InMo3S3 (P63/m) by r2SCAN+rVV10 => magnetization M 0.00 μ_B/atom
Y3CuAs2O2 (Cmmm) by r2SCAN+rVV10 => calculated density 5.92 g/cm^3, decomposition energy ΔE_d (compound minus competing phases) 252 meV per atom, cohesive energy E_c 5.77 eV per atom, density of states at the Fermi level 0.08 per eV per atom
Fe3ScO6 (P21) by r2SCAN+U => formation energy from the elements -2.21 eV per atom
CaMn3Pd2 (P6/mmm) by r2SCAN meta-GGA => magnetization M 0.00 μ_B/atom
HfS2 (P63mc) by r2SCAN+rVV10 => formation energy from the elements -1.80 eV per atom
CuNiCoSnS4 (P2) by r2SCAN+rVV10 => magnetization M 0.00 μ_B/atom
MnAl2Sn (P-1) by r2SCAN meta-GGA => calculated density 4.83 g/cm^3, decomposition energy ΔE_d (compound minus competing phases) 46 meV per atom
Th2GaAs (I41/amd) by r2SCAN+rVV10 => incompressibility 93 GPa
LuSbO4 (P2/c), (010) surface by r2SCAN meta-GGA => surface formation energy 1.21 J/m²
Pd2GaAs (Pmn21) by r2SCAN meta-GGA => calculated density 9.16 g/cm^3, decomposition energy ΔE_d (compound minus competing phases) 41 meV per atom, cohesive energy E_c 3.97 eV per atom, density of states at the Fermi level 0.28 per eV per atom
GeV2S7 (P1) by r2SCAN+rVV10 => calculated density 3.54 g/cm^3, decomposition energy ΔE_d (compound minus competing phases) 160 meV per atom, cohesive energy E_c 4.15 eV per atom
BaThZr2ON4 (P4/mmm) by r2SCAN meta-GGA => incompressibility 170 GPa
TaNb2O5 (Cm) by r2SCAN meta-GGA => calculated density 7.79 g/cm^3, decomposition energy ΔE_d (compound minus competing phases) 78 meV per atom, cohesive energy E_c 7.03 eV per atom
NiNb2O6 (nickel niobate) (P42/mnm) by spin-polarised G₀W₀@r2SCAN => energy of the lowest unoccupied d state above the CBM (G0W0 from r2SCAN) 0.00 eV
rutile germania by AFQMC on cohesion (with the RPA's size correction) => AFQMC cohesive energy 5.07 eV per atom, relative correlation contribution to the cohesive energy 44 %; vs experiment: cohesive energy 340.9 kcal/mol (rutile)
ZnBe2S3 (I4/mmm) by r2SCAN+rVV10 => magnetization M 0.00 μ_B/atom
CoTcO3 (R32) by r2SCAN meta-GGA (remark: the magnetic order is undecided) => magnetization M 0.00 μ_B/atom
PrMn2Si2 (I4/mmm) by r2SCAN meta-GGA => incompressibility 90 GPa
Fe3IrCd (C2/m) by r2SCAN meta-GGA => mean atomic volume 14.6 A^3/atom
Au4TaF5 (P21/m), no spin by r2SCAN meta-GGA => mean atomic volume 17.5 A^3/atom
Cr3Ni3C (Fd-3m) by r2SCAN meta-GGA => shear elastic modulus 97 GPa, modulus of elasticity in tension 244 GPa
MgBe2N2 (P-3m1) by DFT (PBEsol) => incompressibility 191 GPa
Ac2O2Se (I4/mmm) by r2SCAN+rVV10 => formation energy from the elements -3.41 eV per atom
Mn2CoAlC (P4/mmm) by r2SCAN meta-GGA => shear elastic modulus 88 GPa, modulus of elasticity in tension 218 GPa